Computed values

We ran r²SCAN+rVV10 with HSE06 band edges + a hydrogenic model with r²SCAN's band mass on substitutional Gd on the Pb site in rock-salt PbSe (space group Fm-3m) (μ_Gd − μ_Gd(elemental) = 0 eV, μ_Pb − μ_Pb(elemental) = 0 eV) (remark: the guest's 4f shell is frozen; not checked against measurements) and found that its formation energy (charge 0, Fermi level at VBM) is -3.40 eV. We ran r2SCAN meta-GGA on an N vacancy with added H and F near the interface of Al2O3 on GaN(0001) (distance from interface 1 1.5 Å, within GaN, (0001) Ga-face in contact with Al2O3) (remark: one site in one model; a metastable level in HSE06; the same calculation in HSE06 missed its lab check) and found that its E(0/-1) − EV, with EV of GaN is 1.51 eV. We ran ωB97M-V//r²SCAN+rVV10 with a CCSD(T) cluster correction on the ligand transfer F* + CH3COOH → CH3COO* + HF, which hands CH3COO to a top Si atom (originally bonded to 3 O and 1 F) on SiO2(101) (α-cristobalite) with 4.9 F nm⁻² (1.63 nm² surface cell) (remark: not checked against measurements) and found that its E_ads before reaction (negative = bound) is -0.52 eV, its ΔE (separated reactants → separated products) is 0.44 eV, its reaction energy from the separated reactants to the adsorbed products, before desorption is -0.04 eV and its desorption energy of the product molecule is 0.47 eV. When the recoil ejection of SiF from the surface of Si0.5Ge0.5(100)-(2×1), with one H on each dimer atom, then modified (H replaced by F: 0.8 per nm²) (kick along the outward normal to the group SiF as a whole, which has 2 Si-Si and 1 Si-Ge bonds to the surface and whose Si lies 1.57 Å below the highest atom, 1.22 nm² cell at 0 K, one trajectory after a recoil of 8.598 eV) is calculated with r²SCAN molecular dynamics, the increase in potential energy at t = 97.3 fs is 6.34 eV, the increase in potential energy at t = 119.8 fs is 6.48 eV and the increase in potential energy at t = 143.8 fs is 6.68 eV. We ran ωB97M-V/SMD//B3LYP-D4 with no outer waters on the aqueous conversion of [Bi(C2H7O7P2)(H2O)7]²⁺ (dodecahedral, singlet, ligand bound by 1 phosphoryl O, protonated at alcohol O and phosphoryl O ×3) to [Bi(C2H7O7P2)(H2O)5]²⁺ (capped trigonal prismatic, singlet, ligand bound by 2 phosphoryl O, protonated at alcohol O and phosphoryl O ×3) (balanced by liquid water; ligand, in any protonation state: 1-hydroxyethane-1,1-diphosphonate) (remark: not checked against measurements) and found that its ΔG°(25 °C) is -5.9 kJ/mol. When TS3 of the acid hydrolysis of the Si-O bond in Si(OSiH3)F2-OSiH3 (a SiO2 cluster model) with H3O⁺ in water (6 further explicit waters, etchant at 1 mol/L, associative path; at this point: H transfer) is calculated with ωB97M-V/SMD//B3LYP-D4, the Si(central)–O(leaving) Wiberg index is 0.45, the IAO-derived charge of the silicon center is 1.96 e and the IAO charge on the leaving O is -0.89 e. We ran harmonic transition-state theory on rev-vdW-DF2 on the reaction Pt(CH3)3(Cp)* → Pt(cyclo[CCHCHCHCH])(CH3)3* + H* on Si-terminated PtSi(011) (axes b < a < c) precovered with 2.5 H per nm² (surface cell area 1.58 nm²) (remark: this method missed its lab check on clean surfaces' barriers; any barrier to entering the layer is left out; may be too fast, as any rise to the separated fragments isn't counted) and found that its log10 of the reactive sticking probability at 300 °C, assuming no blocking by the layer is -3.2. We ran rev-vdW-DF2 on atomic H adsorbed on Si-terminated TaSi2(10-12) precovered with 11.8 Si per nm² (surface cell area 1.53 nm²) and found that its closest H(ads)–Si(surf) contact is 1.50 Å.